First-principles data

## gas-phase formation of AlH(CH3)Cl and CH3SiH2SiH3 from Al(CH3)2Cl and Si2H6 via ligand exchange
transition-state theory with Eckart tunneling on CCSD(T)//ωB97X-D3(BJ) results
remark: not checked against measurements
log10 k at 100 °C (high-pressure limit, k in cm³ molecule⁻¹ s⁻¹): -29.9
log10 k at 200 °C (high-pressure limit, k in cm³ molecule⁻¹ s⁻¹): -26.8
log10 k at 300 °C (high-pressure limit, k in cm³ molecule⁻¹ s⁻¹): -24.7
log10 k at 400 °C (high-pressure limit, k in cm³ molecule⁻¹ s⁻¹): -23.2

## gas-phase reaction Al(CH3)3 + HOSiH2OSiH2OH → Al(OSiH2OSiH2OH)(CH3)2 + CH4, path: proton relay through the neighboring OH; second reactant: a molecular model of a pair of neighbouring silanols; surface modeled: silica
transition-state theory with Eckart tunneling on ωB97M-V//ωB97X-D3(BJ) results
remark: not checked against measurements; the direct proton transfer may be lower; overstated, as the saddle lies below the reactants
log10 k at 100 °C (high-pressure limit, k in cm³ molecule⁻¹ s⁻¹): -12.0
log10 k at 200 °C (high-pressure limit, k in cm³ molecule⁻¹ s⁻¹): -12.8
log10 k at 300 °C (high-pressure limit, k in cm³ molecule⁻¹ s⁻¹): -13.3
log10 k at 400 °C (high-pressure limit, k in cm³ molecule⁻¹ s⁻¹): -13.6

## gas-phase proton-transfer reaction Co(CH2CHCH2)(CO)3 + HCOOH → Co(HCOO)(CO)3 + CH3CHCH2
transition-state theory with Eckart tunneling on PBE0-D3(BJ)//ωB97X-D3(BJ) results
remark: the same calculation in ωB97M-V missed its lab check on rates; needs a change of spin, so may be far slower
log10 of the high-pressure rate constant k_∞ (cm³ molecule⁻¹ s⁻¹) on the triplet potential energy surface at T = 100 °C: -23.9
log10 of the high-pressure rate constant k_∞ (cm³ molecule⁻¹ s⁻¹) on the triplet potential energy surface at T = 200 °C: -21.5
log10 of the high-pressure rate constant k_∞ (cm³ molecule⁻¹ s⁻¹) on the triplet potential energy surface at T = 300 °C: -19.9
log10 of the high-pressure rate constant k_∞ (cm³ molecule⁻¹ s⁻¹) on the triplet potential energy surface at T = 400 °C: -18.8

## gas-phase formation of InHF2 and SiH3SiH2F from InF3 and Si2H6 via ligand exchange
transition-state theory with Eckart tunneling on PW6B95-D3(BJ)//ωB97X-D3(BJ) results
remark: not checked against measurements; overstated, as the saddle lies below the reactants
log10 k at 100 °C (high-pressure limit, k in cm³ molecule⁻¹ s⁻¹): -12.0
log10 k at 200 °C (high-pressure limit, k in cm³ molecule⁻¹ s⁻¹): -12.4
log10 k at 300 °C (high-pressure limit, k in cm³ molecule⁻¹ s⁻¹): -12.7
log10 k at 400 °C (high-pressure limit, k in cm³ molecule⁻¹ s⁻¹): -12.8

## the gas-phase reaction HfCpCl3 + cyclo[NHSiH2NHSiH2] → Hf(NHSiH2NHSiH2Cl)CpCl2, second reactant: a molecular model of a silazane ring of two Si; surface modeled: silicon nitride
transition-state theory with Eckart tunneling on ωB97M-V//ωB97X-D3(BJ) results
remark: not checked against measurements; a structure keeps a stray imaginary mode; overstated, as the saddle lies below the reactants
log10 k at 100 °C (high-pressure limit, k in cm³ molecule⁻¹ s⁻¹): -15.4
log10 k at 200 °C (high-pressure limit, k in cm³ molecule⁻¹ s⁻¹): -15.7
log10 k at 300 °C (high-pressure limit, k in cm³ molecule⁻¹ s⁻¹): -15.8
log10 k at 400 °C (high-pressure limit, k in cm³ molecule⁻¹ s⁻¹): -15.9

## gas-phase reaction Rh(acac)(COD) + SiH4 → RhH(SiH3)(acac)(COD), acac: acetylacetonate, cod: 1,5-cyclooctadiene
transition-state theory with Eckart tunneling on PW6B95-D3(BJ)//ωB97X-D3(BJ) results
remark: the same calculation in ωB97M-V missed its lab check on rates; may be far slower at low pressure
log10 k at 100 °C (high-pressure limit, k in cm³ molecule⁻¹ s⁻¹): -18.6
log10 k at 200 °C (high-pressure limit, k in cm³ molecule⁻¹ s⁻¹): -17.5
log10 k at 300 °C (high-pressure limit, k in cm³ molecule⁻¹ s⁻¹): -16.8
log10 k at 400 °C (high-pressure limit, k in cm³ molecule⁻¹ s⁻¹): -16.3

## the gas-phase reaction Si(CH3)3(OCH3) + Si(OH)2(OSiH3)2 → Si(CH3)3(OSi(OH)(OSiH3)2) + CH3OH, second reactant: a molecular model of a geminal silanol; surface modeled: silica
transition-state theory with Eckart tunneling on ωB97M-V//ωB97X-D3(BJ) results
remark: not checked against measurements
log10 k at 100 °C (high-pressure limit, k in cm³ molecule⁻¹ s⁻¹): -30.1
log10 k at 200 °C (high-pressure limit, k in cm³ molecule⁻¹ s⁻¹): -27.4
log10 k at 300 °C (high-pressure limit, k in cm³ molecule⁻¹ s⁻¹): -25.6
log10 k at 400 °C (high-pressure limit, k in cm³ molecule⁻¹ s⁻¹): -24.3

## gas-phase proton-transfer reaction SiCl4 + N2H4 → SiCl3NHNH2 + HCl
transition-state theory with Eckart tunneling on r²SCAN-D4//ωB97X-D3(BJ) results
remark: the same calculation in ωB97M-V missed its lab check on rates
log10 k at 100 °C (high-pressure limit, k in cm³ molecule⁻¹ s⁻¹): -20.9
log10 k at 200 °C (high-pressure limit, k in cm³ molecule⁻¹ s⁻¹): -19.4
log10 k at 300 °C (high-pressure limit, k in cm³ molecule⁻¹ s⁻¹): -18.5
log10 k at 400 °C (high-pressure limit, k in cm³ molecule⁻¹ s⁻¹): -17.8

## gas-phase reaction Ru(C2H5)Cp(CO) + Si(CH3)(OSiH3)3 → Ru(Si(OSiH3)3)(C2H5)(CH3)Cp(CO), second reactant: a molecular model of a methyl; surface modeled: a low-k organosilicate
transition-state theory with Eckart tunneling on PW6B95-D3(BJ)//ωB97X-D3(BJ) results
remark: not checked against measurements; another of the model's groups binds in the highest saddle, which may lie too low; part of the path wasn't followed, so the barrier may be higher
log10 k at 100 °C (high-pressure limit, k in cm³ molecule⁻¹ s⁻¹): -26.7
log10 k at 200 °C (high-pressure limit, k in cm³ molecule⁻¹ s⁻¹): -24.7
log10 k at 300 °C (high-pressure limit, k in cm³ molecule⁻¹ s⁻¹): -23.4
log10 k at 400 °C (high-pressure limit, k in cm³ molecule⁻¹ s⁻¹): -22.4

## gas-phase silylation Ru(C2H5)Cp(CO)2 + Si2H6 → Ru(SiH3)Cp(CO)2 + SiH3CH2CH3
transition-state theory with Eckart tunneling on PBE0-D3(BJ)//ωB97X-D3(BJ) results
remark: not checked against measurements; part of the path wasn't followed, so the barrier may be higher
log10 k at 100 °C (high-pressure limit, k in cm³ molecule⁻¹ s⁻¹): -39.2
log10 k at 200 °C (high-pressure limit, k in cm³ molecule⁻¹ s⁻¹): -34.2
log10 k at 300 °C (high-pressure limit, k in cm³ molecule⁻¹ s⁻¹): -30.9
log10 k at 400 °C (high-pressure limit, k in cm³ molecule⁻¹ s⁻¹): -28.5

## the gas-phase silylation Cu(Me-amd) + SiH4 → Cu(SiH3) + HMe-amd, HMe-amd: N,N'-dimethylacetamidine, Me-amd: N,N'-dimethylacetamidinate
transition-state theory with Eckart tunneling on ωB97M-V//ωB97X-D3(BJ) results
remark: not checked against measurements; overstated, as the saddle lies below the reactants; the pair may be trapped as a complex
log10 k at 100 °C (high-pressure limit, k in cm³ molecule⁻¹ s⁻¹): -13.2
log10 k at 200 °C (high-pressure limit, k in cm³ molecule⁻¹ s⁻¹): -13.3
log10 k at 300 °C (high-pressure limit, k in cm³ molecule⁻¹ s⁻¹): -13.3
log10 k at 400 °C (high-pressure limit, k in cm³ molecule⁻¹ s⁻¹): -13.3

## the gas-phase abstraction SiHF3 + H → SiF3 + H2
transition-state theory with Eckart tunneling on CCSD(T)//ωB97X-D3(BJ) results
remark: this method's rates of abstraction were about tenfold off measurements
log10 k at 100 °C (high-pressure limit, k in cm³ molecule⁻¹ s⁻¹): -15.3
log10 k at 200 °C (high-pressure limit, k in cm³ molecule⁻¹ s⁻¹): -14.3
log10 k at 300 °C (high-pressure limit, k in cm³ molecule⁻¹ s⁻¹): -13.6
log10 k at 400 °C (high-pressure limit, k in cm³ molecule⁻¹ s⁻¹): -13.0